Simulation summary

[DFT-PBEsol] Ta3TiSi8 (C222): E_form = -0.6 eV/atom
[PET-OMAD-S (machine-learned potential)] BaPbSSe (R3m): E_form = -1.3 eV/atom
[PET-OMat-S (machine-learned potential)] Rh5Au (P4/mmm): E_form = 0.1 eV/atom
[MACE-MPA-0 (machine-learned potential)] MgZnSn2O6 (Imm2): E_form = -1.8 eV/atom
[DFT-r2SCAN] ordered InAs0.2Sb0.8 (R3m): E_form = -0.3 eV/atom
[DFT-HSE06] ordered InAs0.5Sb0.5 (R3m): E_form = -0.3 eV/atom
[rSCAN] SrGe2Br6 (C2/m) (remark: doubtful: it includes the strain energy of another functional's geometry): E_form = -1.3 eV/atom
[SevenNet-l3i5 (machine-learned potential)] Mn6Bi3Se2S (C2/m) (remark: not the ground state): E_form = 0.0 eV/atom
[RPA@r2SCAN] InSn (P4/mmm): E_form = 0.1 eV/atom
[SevenNet-l3i5 (machine-learned potential)] TiCu2Si (P4/mmm): E_form = -0.3 eV/atom
[DFT-r2SCAN] Ti2SSe2Te (P3m1) (remark: doubtful: it includes the strain energy of another functional's geometry): E_form = -1.2 eV/atom
[DFT-HSE06] GaB2NAs2 (P3m1) (remark: doubtful: it includes the strain energy of another functional's geometry): E_form = -0.3 eV/atom
[DFT (LDA)] TiTaSi3C5 (P3m1): E_form = 0.0 eV/atom
[MS-B86bl] Ti4AuSnC2 (P-6m2): E_form = -0.8 eV/atom
[r2SCAN+SOC] Hf3As4 (I-43d): E_form = -0.9 eV/atom
[rev-vdW-DF2] RbNaCaH4 (I4mm): E_form = -0.3 eV/atom